Simulation summary

an isolated pair of neutral Be and Al atoms, lowest electronic state found, relative to the separate atoms
functional: scalar-relativistic r²SCAN
remark: not checked against measurements
interatomic potential energy U(r) at r = 2 Å: -0.394 eV
interatomic potential energy U(r) at r = 2.2 Å: -0.848 eV

isolated neutral Br–Mo diatomic system, lowest state found, referenced to the free atoms
functional: scalar-relativistic CCSD(T)
remark: not checked against measurements
interatomic potential energy U(r) at r = 0.45 Å: 3129.2 eV
interatomic potential energy U(r) at r = 0.5 Å: 2248.1 eV
interatomic potential energy U(r) at r = 0.6 Å: 1201.9 eV
interatomic potential energy U(r) at r = 0.7 Å: 702.7 eV
interatomic potential energy U(r) at r = 0.8 Å: 438.5 eV
interatomic potential energy U(r) at r = 0.9 Å: 281.7 eV

isolated neutral I–Os diatomic system, lowest state found, referenced to the free atoms
functional: scalar-relativistic Hartree-Fock
remark: not checked against measurements
interatomic potential energy U(r) at r = 0.9 Å: 514.4 eV
interatomic potential energy U(r) at r = 1 Å: 329.5 eV
interatomic potential energy U(r) at r = 1.1 Å: 214.4 eV

isolated neutral Xe–W diatomic system, lowest state found, referenced to the free atoms
functional: scalar-relativistic CCSD(T)
remark: not checked against measurements; lacks spin-orbit coupling, which matters here
interatomic potential energy U(r) at r = 2 Å: 6.253 eV
interatomic potential energy U(r) at r = 2.4 Å: 1.393 eV
interatomic potential energy U(r) at r = 2.6 Å: 0.616 eV
interatomic potential energy U(r) at r = 2.8 Å: 0.248 eV
interatomic potential energy U(r) at r = 3 Å: 0.080 eV
interatomic potential energy U(r) at r = 3.25 Å: -0.011 eV

isolated neutral P–Zr diatomic system, lowest state found, referenced to the free atoms
functional: scalar-relativistic MP2
remark: not checked against measurements
interatomic potential energy U(r) at r = 1.2 Å: 45.99 eV
interatomic potential energy U(r) at r = 1.3 Å: 29.31 eV
interatomic potential energy U(r) at r = 1.4 Å: 18.41 eV
interatomic potential energy U(r) at r = 1.5 Å: 10.65 eV
interatomic potential energy U(r) at r = 1.6 Å: 5.143 eV
interatomic potential energy U(r) at r = 1.8 Å: -1.235 eV

an isolated pair of neutral Rb and Lu atoms, lowest electronic state found, relative to the separate atoms
functional: scalar-relativistic Hartree-Fock
remark: not checked against measurements
interatomic potential energy U(r) at r = 2.4 Å: 2.834 eV
interatomic potential energy U(r) at r = 2.6 Å: 1.651 eV
interatomic potential energy U(r) at r = 2.8 Å: 0.922 eV
interatomic potential energy U(r) at r = 3 Å: 0.464 eV
interatomic potential energy U(r) at r = 3.25 Å: 0.142 eV

isolated neutral B–Cu diatomic system, lowest state found, referenced to the free atoms
functional: scalar-relativistic ωB97M-V
remark: not checked against measurements
interatomic potential energy U(r) at r = 0.1 Å: 10241.6 eV
interatomic potential energy U(r) at r = 0.125 Å: 7125.3 eV
interatomic potential energy U(r) at r = 0.15 Å: 5175.3 eV
interatomic potential energy U(r) at r = 0.2 Å: 2944.8 eV
interatomic potential energy U(r) at r = 0.25 Å: 1806.6 eV
interatomic potential energy U(r) at r = 0.3 Å: 1182.4 eV

isolated neutral Se–I diatomic system, lowest state found, referenced to the free atoms
functional: scalar-relativistic MP2
remark: not checked against measurements
interatomic potential energy U(r) at r = 1.4 Å: 42.60 eV
interatomic potential energy U(r) at r = 1.5 Å: 27.70 eV
interatomic potential energy U(r) at r = 1.6 Å: 17.40 eV
interatomic potential energy U(r) at r = 1.8 Å: 5.567 eV
interatomic potential energy U(r) at r = 2 Å: 0.359 eV
interatomic potential energy U(r) at r = 2.2 Å: -1.642 eV

isolated neutral H–Co diatomic system, lowest state found, referenced to the free atoms
functional: scalar-relativistic r²SCAN
remark: not checked against measurements; r2SCAN's free Co atom has a configuration that isn't the lowest in CCSD(T)
interatomic potential energy U(r) at r = 0.8 Å: 9.393 eV
interatomic potential energy U(r) at r = 0.9 Å: 4.431 eV
interatomic potential energy U(r) at r = 1 Å: 1.328 eV
interatomic potential energy U(r) at r = 1.1 Å: -0.586 eV
interatomic potential energy U(r) at r = 1.2 Å: -1.722 eV

isolated neutral Rh–Pb diatomic system, lowest state found, referenced to the free atoms
functional: scalar-relativistic LDA
remark: not checked against measurements; lacks spin-orbit coupling, which matters here
interatomic potential energy U(r) at r = 1.8 Å: 3.971 eV
interatomic potential energy U(r) at r = 2 Å: -1.883 eV
interatomic potential energy U(r) at r = 2.2 Å: -3.985 eV
interatomic potential energy U(r) at r = 2.4 Å: -4.419 eV

isolated neutral Mg–Re diatomic system, lowest state found, referenced to the free atoms
functional: scalar-relativistic ωB97M-V
remark: not checked against measurements
interatomic potential energy U(r) at r = 0.25 Å: 8534.9 eV
interatomic potential energy U(r) at r = 0.3 Å: 5424.2 eV
interatomic potential energy U(r) at r = 0.35 Å: 3622.9 eV
interatomic potential energy U(r) at r = 0.4 Å: 2521.6 eV
interatomic potential energy U(r) at r = 0.45 Å: 1804.0 eV
interatomic potential energy U(r) at r = 0.5 Å: 1309.1 eV

isolated neutral La–Hf diatomic system, lowest state found, referenced to the free atoms
functional: scalar-relativistic Hartree-Fock
remark: not checked against measurements
interatomic potential energy U(r) at r = 0.4 Å: 8580.2 eV
interatomic potential energy U(r) at r = 0.45 Å: 5913.6 eV
interatomic potential energy U(r) at r = 0.5 Å: 4219.5 eV
interatomic potential energy U(r) at r = 0.6 Å: 2303.5 eV
interatomic potential energy U(r) at r = 0.7 Å: 1317.6 eV
interatomic potential energy U(r) at r = 0.8 Å: 786.5 eV

isolated neutral Rh–I diatomic system, lowest state found, referenced to the free atoms
functional: scalar-relativistic ωB97M-V
remark: not checked against measurements
interatomic potential energy U(r) at r = 0.35 Å: 8966.8 eV
interatomic potential energy U(r) at r = 0.4 Å: 6197.8 eV
interatomic potential energy U(r) at r = 0.45 Å: 4484.8 eV
interatomic potential energy U(r) at r = 0.5 Å: 3337.7 eV
interatomic potential energy U(r) at r = 0.6 Å: 1901.1 eV
interatomic potential energy U(r) at r = 0.7 Å: 1097.3 eV

isolated neutral Ne–Hf diatomic system, lowest state found, referenced to the free atoms
functional: scalar-relativistic MP2
remark: not checked against measurements; lacks spin-orbit coupling, which matters here; less sure, as one determinant describes the pair poorly
interatomic potential energy U(r) at r = 0.8 Å: 188.9 eV
interatomic potential energy U(r) at r = 0.9 Å: 117.1 eV

an isolated pair of neutral P and Cd atoms, lowest electronic state found, relative to the separate atoms
functional: scalar-relativistic CCSD(T)
remark: not checked against measurements
interatomic potential energy U(r) at r = 0.25 Å: 7756.9 eV
interatomic potential energy U(r) at r = 0.3 Å: 5159.9 eV
interatomic potential energy U(r) at r = 0.35 Å: 3587.6 eV
interatomic potential energy U(r) at r = 0.4 Å: 2517.3 eV
interatomic potential energy U(r) at r = 0.45 Å: 1807.3 eV
interatomic potential energy U(r) at r = 0.5 Å: 1332.6 eV

an isolated pair of neutral Fe and Y atoms, lowest electronic state found, relative to the separate atoms
functional: scalar-relativistic ωB97M-V
remark: not checked against measurements
interatomic potential energy U(r) at r = 0.25 Å: 10357.7 eV
interatomic potential energy U(r) at r = 0.3 Å: 6841.8 eV
interatomic potential energy U(r) at r = 0.35 Å: 4537.6 eV
interatomic potential energy U(r) at r = 0.4 Å: 3142.4 eV
interatomic potential energy U(r) at r = 0.45 Å: 2257.4 eV
interatomic potential energy U(r) at r = 0.5 Å: 1650.5 eV